WC run on CNTi2(11-20) surface in #166, slab thickness = 6.0 Å (remark: doubtful: it includes the strain energy of another functional's geometry) finished: surface energy = 3.6 J/m2
DFT-PBE run on Hf4SnZn(010) surface in #12, slab thickness = 3.6 Å (remark: doubtful: it includes the strain energy of another functional's geometry) finished: surface energy = 1.7 J/m2